The (11-20) facet of rhombohedral NaLuPo2 (space group R-3m) (8.8 Å thin film) was studied in PBEsol+D3, where its ionization energy equals 4.50 eV. Within GAM, the (010) facet of orthorhombic Mg2Zn3SSe4 (space group Imm2) (8.1 Å thin film) is found to have an ionization energy of 5.85 eV. The (100) facet of monoclinic SnTe5 (space group P2/m) (5.5 Å thin film) was studied in LDA, where its ionization energy equals 5.78 eV. A (001)-oriented film of lead sesquioxide (t ≈ 9 Å, outermost Pb atoms replaced with Sn) was studied in HISS, where its ionization energy equals 6.34 eV.